DFT results

(11-20) rhombohedral BaCuGeSr surface [No. 160], 8.6 Å thick by optB88-vdW (remark: doubtful: it includes the strain energy of another functional's geometry) → γ_surf 0.6 J m⁻²
trigonal CuMgSi [No. 157], neutral Cu_Si defect (next to 6 Cu and 3 Mg), 27-atom supercell by AM05 → N(E) within ~0.4 eV of E_F 0.358 states/eV per atom
trigonal AlGaIn₄Sb₆ [No. 156], neutral Va_Sb defect (site 4 of 6), 36-atom cell, chemical potentials of the pure elements by AM05 (remark: doubtful: it includes the strain energy of another functional's geometry) → energy of formation 2.5 eV
SeTi, (11-20)-cut slab, thickness ≈ 8 Å, S substituted for the outermost Se by HSE06 hybrid DFT → E_vac − E_F 3.3 eV
trigonal Mo₃Se₇TeV [No. 156], Sb_Se defect (site 7 of 7), with 3.57% antimony by mBEEF → N(E) within ~0.4 eV of E_F 0.299 states/eV per atom, spin polarization near E_F 14.79 %, net μ_spin per cell 3.992 μ_B, largest local spin magnetic moment μ_spin 1.424 μ_B
trigonal ordered W₀.₅Mo₀.₅STe [No. 164], Br_Te defect (site 2 of 2), with 6.25% bromine by HSE06 hybrid DFT → computed gap between the highest occupied and lowest unoccupied levels 0.000 eV
orthorhombic GaIn₅P₆ [No. 21], neutral Va_In defect (site 3 of 3), 24-atom cell, chemical potentials of the pure elements by DFT (PBEsol) → energy of formation 4.1 eV
SrLaAsS [R3m] by GW (G₀W₀@PBEsol) → computed minimum direct energy gap 1.454 eV